First-principles data

According to PBE+D3, a 2D form of BiSbSTe2 (R3m, #160) (1 layer) (remark: doubtful) has an EA of 4.03 eV.
At the RPBE level, a 2D form of Mo3Se2S4 shows an EA of 3.98 eV.
According to DFT-r2SCAN, a 2D form of beta-gallium selenide (P6_3/mmc, #194) (1 layer) has an EA of 3.48 eV. Experimentally, GaSe (phase not stated) has an electron affinity of 3.35 eV.
According to PBE+D3(BJ), a sheet of CaAsTe3 (R-3) (3 layers) has an EA of 4.81 eV.
At the DFT (LDA) level, a 2D form of arsenic trisulfide (P2_1/c, #14) (2 layers) shows an EA of 4.28 eV.
According to HSE06@PBE, a (11-20) slab of ordered Ga0.5Al0.5P (P3m1, #156) (5.8 Å film) has an EA of 4.27 eV.
According to LAK, a (11-20) slab of MgHg2S3 (P3m1, #156) (6.2 Å film) has an EA of 4.19 eV.
At the DFT-r2SCAN level, a (11-20) slab of ordered MgS0.5Se0.5 (R3m, #160) (14.2 Å film) shows an EA of 2.89 eV.
At the DFT-PBEsol level, a (11-20) slab of R8 germanium (6.2 Å film, hydrogen-capped) shows an EA of 3.66 eV.
According to DFT-r2SCAN, a (100) slab of InAl4P3As2 (Imm2, #44) (8.0 Å film) has an EA of 4.20 eV.
At the DFT-PBEsol level, a (110) slab of chalcopyrite copper gallium diselenide (4.0 Å film) shows an EA of 3.69 eV. Experimentally, CuGaSe2 (I-42d) has an electron affinity of 4 eV.
At the r2SCAN+D3(BJ) level, a sheet of WMoS2Te2 (Cm) (1 layer) shows an EA of 3.82 eV.
According to DFT-PBEsol, the (001) surface of TaNO (C2/m) (12.8 Å film) has an EA of 4.47 eV.
At the DFT-PBE level, a (010) slab of magnesium germanium phosphide (Pna2_1, #33) (8.2 Å film) shows an EA of 4.11 eV.
According to DFT-PBE, a (010) slab of Si2P2S (Cmc2_1, #36) (6.3 Å film) has an EA of 4.04 eV.
According to HSE06@PBE, the (100) surface of LiP5 (Pna21) (5.2 Å film) has an EA of 3.62 eV.
According to rev-vdW-DF2, a sheet of Pb2TeSe has an EA of 3.41 eV.
According to DFT-PBE, a (11-20) slab of GaAlNP (P3m1, #156) (5.3 Å film) has an EA of 4.33 eV.
At the HSE06@PBE level, a (110) slab of zinc blende gallium arsenide (F-43m, #216) (8.0 Å film) shows an EA of 3.67 eV. Measurements on the (110) surface of GaAs (F-43m) find an electron affinity of 4.07 eV (single crystal, (110) face, photoelectric threshold minus gap).
At the PW91 level, a (010) slab of In2AlP2Sb (Imm2, #44) (4.2 Å film) shows an EA of 3.70 eV.
According to HSE06@PBE, the (100) surface of Te8Se (C2) (7.4 Å film) has an EA of 3.86 eV.
According to optB86b-vdW, the (11-20) surface of PbCdTe2 (R-3m) (6.6 Å film) has an EA of 4.64 eV.
According to PBE+D3(BJ), a sheet of Si2CO2 (I-4m2) (2 layers) has an EA of 4.43 eV.
At the DFT (LDA) level, the (110) surface of MgV2O6 (C2/m) (6.5 Å film) shows an EA of 5.21 eV.